Computed values

Q: What does PBEsol give for LaYBiSe (Cm)?
A: The calculated band gap is 0.00 eV.

Q: What does TASK give for cubic cadmium(II) telluride (+1% uniaxial strain along [001])?
A: The calculated band gap is 1.88 eV.
When unstrained CdTe (F-43m) is measured, the band gap is 1.45 eV (bulk).

Task: estimate the M06-SX result for InGa3PSb2As (Pmm2) (-3% uniaxial strain along [001]).
Answer: calculated band gap 0.66 eV

Task: estimate the TM result for Bi2O2Te (I4/mmm) (-0.8% biaxial strain in the (001) plane).
Answer: calculated band gap 0.00 eV

Task: estimate the r2SCAN+D3(BJ)-ATM result for orthorhombic hafnium dioxide (Pmn21) (+3.38% shear strain between [100] and [010]).
Answer: calculated band gap 4.33 eV
As measured, unstrained HfO2 (phase not stated) has a band gap of 5.8 eV (approximate).

Q: What does HSE06 give for tetragonal Ga2GeSe (I-42d) (at 6 GPa)?
A: The calculated band gap is 1.67 eV.

Task: estimate the HSE06 result for tetragonal tin ditelluride (I4/mmm).
Answer: calculated band gap 0.00 eV

Q: What does PBEsol+SOC give for cubic Fr2TlInCl6 (Fm-3m)?
A: The calculated band gap is 2.15 eV.

Task: estimate the HSE06 result for tetragonal RhCu2Zn3 (P4/mmm).
Answer: calculated band gap 0.00 eV

Q: What does DD-RSH-CAM give for beta-cristobalite SiO2 (I-42d)?
A: The calculated band gap is 11.10 eV.
Experiment gives SiO2 (phase not stated) a band gap of 9.0 eV (indirect).

Q: What does HSE06 give for hexagonal La2PdCuGe2 (P-6m2) (at 3 GPa)?
A: The calculated band gap is 0.00 eV.

Q: What does LAK give for Ag3SbO4 (P-43n) (-2% uniaxial strain along [110])?
A: The calculated band gap is 0.00 eV.

Q: What does DD-RSH-CAM give for YAlN2 (P3m1) (+3% uniaxial strain along [1-100])?
A: The calculated band gap is 3.13 eV.

Q: What does PBEsol0 give for cubic germanium monotelluride?
A: The calculated band gap is 0.92 eV.
In experiments on GeTe (R3m), the optical gap is 0.5 eV.

Task: estimate the GW (G0W0@r2SCAN) result for tetragonal CuAl2AsSe2 (I-4m2).
Answer: calculated band gap 1.54 eV

Task: estimate the PBEsol result for orthorhombic TaNb2Cr2Mo (Cmmm) (+2.4% biaxial strain in the (010) plane).
Answer: calculated band gap 0.00 eV

Q: What does HSE06 give for tetragonal Ru3GeSi2 (P4/mmm)?
A: The calculated band gap is 0.00 eV.

Q: What does HSE06+D3(BJ) give for rhombohedral Ti3Te5Se (R3)?
A: The calculated band gap is 0.00 eV.

Task: estimate the PBEsol result for NaAgO2 (C2/m).
Answer: calculated band gap 0.66 eV

Task: estimate the r2SCAN result for monoclinic SrHfV2O8 (C2/m).
Answer: calculated band gap 3.47 eV

Task: estimate the HSE06 result for orthorhombic Rb3AuI2 (Immm).
Answer: calculated band gap 3.86 eV

Q: What does GW (G0W0@HSE06) give for zinc-blende magnesium selenide (+1.5% biaxial strain in the (111) plane)?
A: The calculated band gap is 4.43 eV.
When unstrained MgSe (zincblende, F-43m) is measured, the band gap is 4.0 eV.

Q: What does HSE06 give for tetragonal La3CuN (P4/mmm)?
A: The calculated band gap is 0.00 eV.

Q: What does TASK give for trigonal RbPbIrH6 (P3m1) (on the lattice of KPbIrH6)?
A: The calculated band gap is 2.93 eV.

Q: What does HSE06 give for cubic ScNbW4 (F-43m)?
A: The calculated band gap is 0.00 eV.

Q: What does evGW0@PBEsol give for hexagonal beryllia (P63/m)?
A: The calculated band gap is 9.29 eV.
When BeO (P63mc) is measured, the band gap is 10.6 eV.

Task: estimate the r2SCAN result for Ni2B (I4/mcm) (-2.4% uniaxial strain along [001]).
Answer: calculated band gap 0.00 eV
Experiment gives unstrained Ni2B (I4/mcm) a band gap of 0 eV (metallic, no gap).

Task: estimate the PBEsol result for tetragonal La5LiS8 (I-4).
Answer: calculated band gap 1.70 eV

Q: What does r2SCAN give for tetragonal Ti8NbVCo2 (I4/mmm) (+3% biaxial strain in the (001) plane)?
A: The calculated band gap is 0.00 eV.

Q: What does M06-2X give for tetragonal Ba3TiSe5 (I4/mcm) (on the lattice of Ba3SiSe5)?
A: The calculated band gap is 3.86 eV.

Q: What does HSE06 give for orthorhombic La2AuAg3 (Pmm2) (at 2 GPa)?
A: The calculated band gap is 0.00 eV.

Task: estimate the PBEsol result for CdHg3Zn2Te6 (P3m1).
Answer: calculated band gap 0.00 eV